First-principles data

## one Pt atom on a free-standing graphene monolayer with a divacancy and 4 substitutional O at its rim, TS for passing through the sheet
r²SCAN+rVV10 results
remark: the spin state depends on the k-mesh
Hirshfeld-partitioned spin magnetization on Pt: 0.41 μ_B
net spin moment: 1 μ_B